DFT results

An O atom (bonded to 1 In, 1 Ga and 1 Zn; 3.37 Å from the defect) at interstitial H (charge -1; as a hydroxyl; nearest metals Zn at 2.3 Å, In at 2.4 Å, In at 2.5 Å, In at 3.0 Å and In at 3.2 Å) in amorphous phase of In-Ga-Zn-O with 3:1:1 cation stoichiometry was studied in HSE06 on r²SCAN geometries (remark: such values missed their lab check; a learned potential made the glass; it may ionize in a larger cell; metals trap two of the electrons, and in HSE06 such forms are almost never as stable as charge +1), where its nuclear quadrupole coupling constant C_Q of ¹⁷O equals 6.03 MHz.
An N atom (in H3N2; bonded to H and N, and to 2 Ag of the surface) of the adsorbed product of the step N2H4 → NHNH2* + H* (N2H4 dissociates at a bond to H) on bare (111)-oriented silver surface (coverage 0.87 per nm²) was studied in r²SCAN+rVV10 (remark: the product may have lower forms), where its bonded N–H distance equals 1.02 angstrom, its N–N bond length equals 1.45 angstrom, its closest N–Ag contact distance to the surface equals 2.21 angstrom, its max. N-Ag bond length (adsorbate-substrate) equals 2.27 angstrom and its height h above the top non-H atom of the adsorbate-free slab equals 1.7 angstrom.
A nearest-neighbor Cuᵢ–Zn_Si pair in Si (net spin 2 μB at charge +1 and 1 μB at charge 0) was studied in HSE (remark: the spin is unsure; such energies were too low in their lab check), where its photon energy of vertical emission on electron capture at charge +1, if radiative equals 0.98 eV and its vertical optical ionization energy, hole to the valence band, initial charge state +1 equals 0.17 eV.
Within RPBE//rev-vdW-DF2, the reaction Co(tmeda)Cl2* → Co(tmeda)Cl* + Cl* on Co/Si-terminated CoSi(100) precovered with 3.8 I per nm² (1.56 nm² cell, tmeda: tetramethylethylenediamine) (remark: the search may have missed a lower arrangement of the layer; the clean surface was searched harder than the layer; it binds differently on the clean surface) is found to have a transition-state destabilization relative to the clean surface, both energies referenced to the gas (positive = less stable) of 1.56 eV.
a PtSSe (S-Pt-Se from the bottom) on GaS bilayer in AbbA AcB stacking (sites lettered from the bottom, anions in capitals, strained to a common lattice) was studied in optB86b-vdW (remark: not checked against measurements; sensitive to the choice of valence shells), where its stacking energy relative to AbbA BaC equals 75.14 meV per unit cell and its d_int (distance between the layers' facing atomic planes) equals 3.660 angstrom.
Cr migration by the vacancy mechanism in TaB2 in P6/mmm (on Ta's site, paired with a vacancy of Ta) was studied in PBEsol on r²SCAN geometries (remark: not checked against measurements), where its vacancy–solute binding energy, positive for attraction equals -0.02 eV.
Within r²SCAN (VASP), Mg on Cd's site at the I2 stacking fault on (0001) in CdSe in P63mc (charge 0) (remark: not checked against measurements; no larger than its uncertainty) is found to have a change in the fault energy per 1% of sites (of the Cd sites, estimated for a dilute random solution) of 0.1 mJ/m².
Within r²SCAN, a Ga atom (bonded to 4 O; 3.99 Å from the defect) at an O vacancy (charge 0; the missing O was bonded to 3 Ga; nearest metals Ga at 1.5 Å, Ga at 1.8 Å, Ga at 2.4 Å, Ga at 2.9 Å and In at 3.6 Å) in amorphous InGaO_x (In/Ga = 1/5) (remark: not checked against measurements; a learned potential made the glass; with the core hole its sign may differ) is found to have a ΔEB(Ga 1s, initial state) with respect to the pristine-film Ga average of -0.34 eV and a ΔEB(Ga 1s, initial state) with respect to the same site in the defect-free cell of -0.05 eV.
Within HSE06 at r²SCAN's lattice, an Al_Ga center in GaN (charge 0, C3v symmetry) is found to have an average Al–N bond length over 4 bonds to the defect Al of 1.899 angstrom.
Within r²SCAN, a nearest-neighbor Si_C–P_C pair in 4H-SiC in P6₃mc, #186 (4H polytype, charge +1, Cs symmetry, local vibrational mode: the highest of 3, in a phonon gap) (remark: its lab check passed, but had no case like this) is found to have a harmonic vibrational frequency shift on substituting ³⁰Si for the defect's ²⁸Si of -10.8 cm^-1.
Within B3LYP-D4/C-PCM with 12 explicit outer waters, aqueous [WO3(C6H4NO2)(OH)]²⁻ (octahedral, singlet, ligand bound by 1 carboxyl O and 1 ring N; ligand, in any protonation state: picolinate) is found to have an average bond distance between W and the carboxyl O of the ligand of 2.201 angstrom, a mean tungsten–ring nitrogen bond length of 2.369 angstrom, a mean W=O distance of 1.792 angstrom, a mean tungsten–oxygen distance for coordinated OH⁻ of 2.036 angstrom, a number of solute–outer water hydrogen bonds with the solute as donor of 1 and a number of solute–outer water hydrogen bonds with the solute as acceptor of 9.
The reaction Nb-O + HCl → Nb-Cl + H-O of one molecule with one Nb-O bond in Nb₂O₅ glass (at one 2.09 Å bond picked for a low transition state, with the attacked Nb bonded to 5 O, and the leaving O to 2 Nb at an angle of 127° to the bond) was studied in PBE0-D3(BJ) on r²SCAN+rVV10 geometries (remark: a learned potential made the glass; the molecule falls apart with no barrier; the attacked bond doesn't fully break), where its calculated product-state energy gap of the cell at the Gamma point equals 4.84 eV.
the reaction Co(acac)2* + H* → Co(acac)* + Hacac* on Si-terminated CoSi2(111) precovered with 8.1 H per nm² (1.49 nm² cell, Hacac: acetylacetone (enol), acac: acetylacetonate) was studied in harmonic transition-state theory on rev-vdW-DF2 (remark: this method missed its lab check on clean surfaces' barriers; the layer has a lower arrangement that the search missed; the barrier may be too high, as the path starts above the reactants' lowest state; DFT didn't follow the whole path; may be too fast, as any rise to the separated fragments isn't counted), where its log10 of the forward reaction rate per site in s⁻¹ at unit coverages and 200 °C equals 2.2, its log10 of the forward reaction rate per site in s⁻¹ at unit coverages and 300 °C equals 4.4 and its log10 of the forward reaction rate per site in s⁻¹ at unit coverages and 400 °C equals 6.0.
substitutional Mo at the Ti site 3.1 Å below the Si/Ti-terminated TiSi(210) surface (axes b < c < a) was studied in RPBE on rescaled rev-vdW-DF2 geometries (remark: the same calculation in rev-vdW-DF2 missed its lab check on pure metals), where its energy to replace one titanium atom with molybdenum using the elemental solids as reservoirs equals 0.78 eV and its ΔE_seg (this site minus the equivalent site at 5.1 Å depth) equals -0.09 eV.
Within ωB97M-V//ωB97X-D3(BJ), the gas-phase dissociative electron attachment e⁻ + BMe2Ph → BMe2 + Ph⁻ (remark: not checked against measurements) is found to have a thermochemical threshold at 0 K of 3.92 eV.
Within PBEsol on r²SCAN geometries, Cd migration by the vacancy mechanism in AuAl2 in Fm-3m (on Al's site, paired with a vacancy of Al, rich limits set by the pure elements or spontaneous vacancies, ignoring other compounds) (remark: the same calculation in r2SCAN missed its lab check; diffusion in real samples may be far faster) is found to have an activation energy for diffusion including vacancy formation in the gold-rich limit of 2.16 eV and an activation energy for diffusion including vacancy formation in the aluminum-rich limit of 2.83 eV.